Computed values

Compound & Space group & System & Functional & Remark & Result \\
\hline
C40 NbSi2 & P6222 & interstitial Cl & r2SCAN & with the framework broken & binding energy of one added Cl atom -5.55 eV \\
tetragonal BaZnBiAs (barium zinc bismuth arsenide) & I4/mmm & interstitial Cl & r2SCAN+rVV10 & - & binding energy of one added Cl atom 0.79 eV; volume that one added Cl atom takes up 54.7 Å³; change of the cell's net moment with one Cl atom added 0.00 μB \\